Simulation summary

Calculations on an In_Tl center (site 1 of 2) in Tl6SI4 in P4/mnc, no. 128 (1/24 substitution) with MACE-MPA-0 (machine-learned potential) yield a substitution energy of 0.32 eV.